First-principles data

| formula | space group | case | theory | remark | result | measured |
|---|---|---|---|---|---|---|
| wurtzite GaAs | P63mc | (11-20) surface, 10.0 Å film | PBEsol | - | ionization potential 5.1 eV | GaAs (F-43m): ionisation energy 5.56 eV |
| TaMoS2Se2 | P3m1 | Sb substituting for Se (next to 3 Mo), 1 in 8 | LDA | doubtful: it includes the strain energy of another functional's geometry | substitution energy 1.8 eV | - |
| SnMgTiTe₄ | - | neutral Ti vacancy in a sheet, 28-atom host supercell | r2SCAN | - | N(E) within ~0.4 eV of E_F 0.353 states/eV per atom | - |
| Sn₄TeSe₃ | No. 221 | - | PBE | - | V/N 29 Å3/atom | - |
| InGaP₂ | No. 31 | (100) surface plane, 8.1-Å-thick slab | revTPSS | doubtful: it includes the strain energy of another functional's geometry | E_surf 0.5 J m-2 | - |
| CrWMo2O12 | P1 | - | PET-OMat-S (machine-learned potential) | - | K_0 65 GPa | - |
| Pd₃Ag | No. 139 | (100) surface plane, 5.8-Å-thick slab | PBEsol | - | mean distance to the closest neighbouring atom 2.722 Å; slab thickness between the outermost nuclei 4.068 Å; minimum atomic pair distance r_min 2.693 Å | - |
| ZrTi₂SnS₈ | No. 12 | - | GFN1-xTB (tight binding) | doubtful: it relaxed to a cell whose proportions differ from the given one's by over 8% | N(E) within ~0.4 eV of E_F 0.401 states/eV per atom | - |